DFT results

According to HSE06 with r2SCAN's spin-orbit shift, a vertical ZrS₂/HfSeS heterostructure of monolayers has a calculated lower sheet's gap of 1.41 eV and a calculated upper sheet's gap of 1.98 eV.
According to HSE06 with r2SCAN's spin-orbit shift, a vertical PtTeS/MoTe₂ heterostructure of monolayers (remark: unreliable, as it has next to no gap) has a calculated lower sheet's gap of 1.37 eV and a calculated upper sheet's gap of 1.23 eV.
According to HSE06 with r2SCAN's spin-orbit shift, a vertical ZrSSe/PtTe₂ heterostructure of monolayers (remark: unreliable, as it has next to no gap) has a calculated lower sheet's gap of 0.646 eV and a calculated upper sheet's gap of 1.38 eV.
According to HSE06 with r2SCAN's spin-orbit shift, PtTeS on MoTeS has a calculated lower sheet's gap of 1.49 eV and a calculated upper sheet's gap of 1.23 eV.
According to HSE06 with r2SCAN's spin-orbit shift, a vertical ZrSeS/MoTe₂ heterostructure of monolayers has a calculated lower sheet's gap of 1.37 eV and a calculated upper sheet's gap of 1.38 eV.
At the HSE06 with r2SCAN's spin-orbit shift level, In2Se3-oct on SnSe2 shows a calculated lower sheet's gap of 1.45 eV and a calculated upper sheet's gap of 1.50 eV.
At the HSE06 with r2SCAN's spin-orbit shift level, a vertical ZrS₂/MoSe₂ heterostructure of monolayers shows a calculated lower sheet's gap of 1.79 eV and a calculated upper sheet's gap of 1.98 eV.
According to HSE06 with r2SCAN's spin-orbit shift, a vertical W₀.₂₅Mo₀.₇₅Se₂/MoSSe heterostructure of monolayers has a calculated lower sheet's gap of 1.94 eV and a calculated upper sheet's gap of 1.78 eV.
At the HSE06 with r2SCAN's spin-orbit shift level, a vertical WSe₂/PtSe₂ heterostructure of monolayers shows a calculated lower sheet's gap of 1.74 eV and a calculated upper sheet's gap of 1.72 eV.
According to HSE06 with r2SCAN's spin-orbit shift, ZnPS3 on BiTeCl has a calculated lower sheet's gap of 1.54 eV and a calculated upper sheet's gap of 3.43 eV.
At the HSE06 with r2SCAN's spin-orbit shift level, a vertical WSSe/ZrSe₂ heterostructure of monolayers shows a calculated lower sheet's gap of 1.08 eV and a calculated upper sheet's gap of 1.90 eV.
At the HSE06 with r2SCAN's spin-orbit shift level, PtSSe on ZrS2 shows a calculated lower sheet's gap of 1.98 eV and a calculated upper sheet's gap of 2.11 eV.
According to HSE06 with r2SCAN's spin-orbit shift, a vertical ZrS₂/WSi₂N₄ heterostructure of monolayers (remark: unreliable, as it has next to no gap) has a calculated lower sheet's gap of 2.73 eV and a calculated upper sheet's gap of 1.98 eV.
At the HSE06 with r2SCAN's spin-orbit shift level, a vertical WTeSe/MoSe₂ heterostructure of monolayers shows a calculated lower sheet's gap of 1.79 eV and a calculated upper sheet's gap of 1.49 eV.
According to HSE06 with r2SCAN's spin-orbit shift, PtSSe on HfS2 has a calculated lower sheet's gap of 2.01 eV and a calculated upper sheet's gap of 2.11 eV.
According to HSE06 with r2SCAN's spin-orbit shift, a vertical GeBi₂Te₄/antimonene heterostructure of monolayers has a calculated lower sheet's gap of 1.47 eV.
According to HSE06 with r2SCAN's spin-orbit shift, ZrS2 on WSe2 has a calculated lower sheet's gap of 1.72 eV and a calculated upper sheet's gap of 1.98 eV.
According to HSE06 with r2SCAN's spin-orbit shift, a vertical PtTe₂/MoSe₂ heterostructure of monolayers has a calculated lower sheet's gap of 1.79 eV and a calculated upper sheet's gap of 0.646 eV.
According to HSE06 with r2SCAN's spin-orbit shift, a vertical SnS/arsenene heterostructure of monolayers has a calculated lower sheet's gap of 2.12 eV and a calculated upper sheet's gap of 2.13 eV.
According to HSE06 with r2SCAN's spin-orbit shift, a vertical ZrS₂/ZrSeS heterostructure of monolayers has a calculated lower sheet's gap of 1.38 eV and a calculated upper sheet's gap of 1.98 eV.
According to HSE06 with r2SCAN's spin-orbit shift, a vertical W₀.₇₅Mo₀.₂₅Te₂/WSeS heterostructure of monolayers has a calculated lower sheet's gap of 1.90 eV and a calculated upper sheet's gap of 1.22 eV.
According to HSE06 with r2SCAN's spin-orbit shift, a vertical MoTeS/PtS₂ heterostructure of monolayers has a calculated lower sheet's gap of 2.62 eV and a calculated upper sheet's gap of 1.49 eV.
At the HSE06 with r2SCAN's spin-orbit shift level, HfS2 on Mo0.5W0.5Se2 shows a calculated lower sheet's gap of 1.76 eV and a calculated upper sheet's gap of 2.01 eV.
At the HSE06 with r2SCAN's spin-orbit shift level, a vertical SiH/ZrSSe heterostructure of monolayers (remark: unreliable, as it has next to no gap) shows a calculated lower sheet's gap of 1.38 eV and a calculated upper sheet's gap of 2.91 eV.